Computed values

When the gas-phase reaction Ir(iPr-amd)(CO)2 + H2 → IrH(CO)2 + HiPr-amd (iPr-amd: N,N'-diisopropylacetamidinato) is calculated with CCSD(T)//PBE0-D3(BJ) (remark: not checked against measurements), the reaction enthalpy change, ΔH_rxn (298 K) is 194.0 kJ mol⁻¹.

When an O atom (in OH; bonded to H, and to Hf of the surface; accepting an H bond from O) of reacted H2O (split into OH (on Hf) and H (on O)) on clean m-HfO₂(1̄11) (coverage 0.76 per nm²) is calculated with r²SCAN on r²SCAN+rVV10 geometries (remark: other products may be lower), the O Bader charge (ground state) is -1.28 e, the Bader charge of O with the core hole (hole charge included) is -0.76 e and the adsorbate Bader electron gain in the core-hole state (overstates charge transfer) is 0.28.

We ran hybrid DFT (HSE06) on N on the Al site in wurtzite AlN (P6₃mc) (charge -1, spin 1/2, about Cs symmetry, nucleus: Al with 4 N at 1.86 to 1.90 Å, 5.4 Å from the atom with the most spin, mean of 2 alike) (remark: the isotropic part lacks core polarization) and found that its a_iso(²⁷Al) is 1.94 MHz and its axial part b of the aluminum-27 hyperfine interaction (A∥ = A_iso + 2b) is 0.21 MHz.

We ran hybrid DFT (HSE06) on V_O + N near the interface of a-Al₂O₃ on a-InGaZn₄O₇ (0.4 Å into the amorphous Al2O3 from interface 2) (remark: one site in one model; this method missed its lab check) and found that its Et − Ev (+1/-1), a-InGaZn₄O₇ is 1.53 eV.

When polar orthorhombic (Pca21) Hf₀.₅Zr₀.₅O₂ with Bi on 18.8% of the cation sites and compensating vacancies on 4.69% of the O sites (stress-free, one quasi-random Hf13Zr13Bi6O61 cell) is calculated with hybrid DFT (HSE06) (remark: not checked against measurements), the direction-averaged optical permittivity is 4.78.

When an O atom (bonded to 2 In and 1 Ga; 3.90 Å from the defect) at an O vacancy holding one H (charge +1; as H on metal; the missing O was bonded to 1 In and 2 Zn; nearest metals Zn at 1.8 Å, In at 2.2 Å, Zn at 2.3 Å, In at 2.8 Å and Ga at 3.1 Å) in a-InGaZnO₄ (cooling rate 270 K/ps) is calculated with HSE06 on r²SCAN geometries (remark: such values missed their lab check; a learned potential made the glass; includes a lasting rearrangement of the glass), the ¹⁷O quadrupole coupling C_Q (eQV_zz/h) is 4.04 MHz.

We ran transition-state theory with Eckart tunneling on PW6B95-D3(BJ)//ωB97X-D3(BJ) on the gas-phase protolysis Rh(acac)(cod) + HCl → Rh(cod)Cl + Hacac (Hacac: acetylacetone (enol), acac: acetylacetonate, cod: 1,5-cyclooctadiene) (remark: the same calculation in ωB97M-V missed its lab check on rates) and found that its log₁₀ of the second-order rate constant (cm³ molecule⁻¹ s⁻¹) in the infinite-pressure limit at 100 °C is -17.1, its log₁₀ of the second-order rate constant (cm³ molecule⁻¹ s⁻¹) in the infinite-pressure limit at 200 °C is -16.3, its log₁₀ of the second-order rate constant (cm³ molecule⁻¹ s⁻¹) in the infinite-pressure limit at 300 °C is -15.7 and its log₁₀ of the second-order rate constant (cm³ molecule⁻¹ s⁻¹) in the infinite-pressure limit at 400 °C is -15.3.

When the gas-phase dissociative electron attachment e⁻ + InH2(SiMe3) → InH(SiMe3) + H⁻ is calculated with B2GP-PLYP-D3(BJ)//ωB97X-D3(BJ) (remark: not checked against measurements), the thermodynamic threshold energy at 0 K is 2.35 eV.

We ran RPBE on r²SCAN geometries on one impact of a neutral 8 eV He atom on uncovered W(100) substrate (incident along the normal, on a line that passes 1.16 Å from W at the top and 1.63 Å from W at the top, slab at 0 K, at the moment of the greatest force on the projectile) (remark: not checked against measurements; one trajectory, not a mean) and found that its P.E. w.r.t. the resting slab and a non-interacting projectile is 7.34 eV.

We ran binary-encounter-Bethe (BEB) theory on Hartree-Fock orbitals with an ωB97M-V threshold on gaseous RhF(CO)3 (name: tricarbonylfluororhodium) (remark: not checked against measurements; Hartree-Fock's electronic state may differ from DFT's) and found that its total ionisation cross section σ_ion for 70 eV electrons is 12.6 Å², its total ionisation cross section σ_ion for 100 eV electrons is 13.1 Å², its total ionisation cross section σ_ion for 200 eV electrons is 11.6 Å², its total ionisation cross section σ_ion for 500 eV electrons is 7.42 Å² and its total ionisation cross section σ_ion for 1000 eV electrons is 4.67 Å².

When the reaction Ti(N(CH3)2)2Cl2* + Al(N(CH3)2)2* → Al(N(CH3)2)2Cl* + Ti(N(CH3)2)2Cl* on Al-terminated γ-TiAl(110) is calculated with rev-vdW-DF2 (remark: close to its periodic image, so may depend on the cell's size), the length of the breaking Ti-Cl bond in the transition state is 3.64 angstrom, the Cl···Al distance in the TS geometry (bond making) is 3.49 angstrom, the ν‡ (magnitude of the imaginary frequency, fixed slab) is 71 cm⁻¹, the net Bader charge on the adsorbate in the activated complex is -2.69 e and the ZPE difference between transition state and initial state is -0.03 eV.

When the reaction Ru(dmbd)(CO)3 → C9H9O3Ru* + H* (by C-H scission; Ru(dmbd)(CO)3 = tricarbonyl(2,3-dimethylbutadiene)ruthenium) at a full inhibitor layer of bis(dimethylamino)dimethylsilane (bound by SiMe2(NMe2)2 → SiC6H17N2* + ½ H2; 1.9 per nm²) on bare (0001) face of ruthenium (1.57 nm² cell) is calculated with rev-vdW-DF2//r²SCAN+rVV10 (remark: not checked against measurements; the inhibitors move aside, over an unknown barrier), the reaction energy from the separated reactants to the adsorbed products is 0.20 eV.